Simulation summary

CoMo2 (space group I4/mcm); BEEF-vdW; ΔE_f 0.05 eV per atom
MgWN2 (space group P63mc); HSE06 hybrid DFT; ΔE_f -0.60 eV per atom
RuLaNaH6 (space group F-43m); TM; ΔE_f -0.53 eV per atom
SnMgPb2Te4 (space group R-3m); MACE-MPA-0 (machine-learned potential); ΔE_f -0.49 eV per atom
GaAlZnO4 (space group Imma); r2SCAN+D4; ΔE_f -2.50 eV per atom
BiNaSeTe (space group R3m); WC; ΔE_f -0.62 eV per atom
In2VZr3C2 (space group P3m1); DFT (PBEsol); ΔE_f -0.65 eV per atom
Cd4SnSiO8 (space group P2/m); OFR2; ΔE_f -1.57 eV per atom